## Tl6SI4 [P4/mnc], Cd on the Tl site (Cd_Tl) (site 1 of 2), 1 out of 24
r2SCAN results
substitutional energy: 1.1 eV

## CdBiSb (cadmium bismuth antimonide) [P1], neutral Bi-on-Cd antisite (Bi_Cd) (site 2 of 2), calculated in a cell of 36 atoms
r2SCAN results
mean outward displacement of first-shell atoms from the defect site: 0.109 angstrom
maximum displacement of a host atom from its unrelaxed position: 0.261 angstrom

## Pd2Te (palladium telluride) [I4/mmm]
PBEsol+DMFT results
max. long-lived d moment (PM state): 0.014 μ_B
largest unscreened (instantaneous) d-shell local moment: 0.670 μ_B
m*/m_band: 1.036

## Sc2RuZn4 intermetallic [P4/nmm], (100) slab, film thickness 16.7 Å
PBEsol results
work function: 4.1 eV